Computed values

| compound | case | functional | remark | energy of the heaped or upright form less the flat-lying form [eV] |
|---|---|---|---|---|
| Pd_6 on clean α-Al$_2$O$_3$(0001) | unreacted on the surface | r2SCAN+rVV10 | this method missed its lab check; the flat form isn't level | -0.05 |
| adsorbed platinum cluster of 6 atoms on clean GaN(10-10) | unreacted on the surface | rev-vdW-DF2 | the same calculation in r2SCAN+rVV10 missed its lab check; a larger cell may hold a lower, longer shape | -0.08 |
| platinum cluster containing 5 atoms, supported on ruthenium(0001) | unreacted on the surface | PBEsol | the same calculation in r2SCAN+rVV10 missed its lab check; a larger cell may hold a lower, longer shape | 1.31 |
| a 6-atom W cluster on bare ZrN(100) | unreacted with the surface | PBEsol | the same calculation in r2SCAN+rVV10 missed its lab check | -0.78 |
| a 3-atom Ni cluster on θ-TaN(0001), with a full layer of NH in the places of the next N | unreacted with the surface | RPBE | the same calculation in r2SCAN+rVV10 missed its lab check; a much lower form may have been missed; rests on an intact structure that is metastable against reacting with the surface; an idealized termination | -1.39 |
| adsorbed iridium cluster of 2 atoms on clean TiC(100) | unreacted on the surface | PBEsol | the same calculation in r2SCAN+rVV10 missed its lab check | 3.02 |
| Rh_2 on one layer of hexagonal BN (h-BN) | unreacted on the surface | HSE06+D3(BJ)//r2SCAN+rVV10 | the same calculation in r2SCAN+rVV10 missed its lab check | 0.25 |
| 4-atom ruthenium cluster on the α-cristobalite SiO$_2$(101) surface functionalized with 4.9 NH$_2$ groups per nm² | unreacted on the surface | r2SCAN+rVV10 | this method missed its lab check; may include a change of the surface itself; the surface is metastable, as it has a lower form; the flat form isn't level | 0.06 |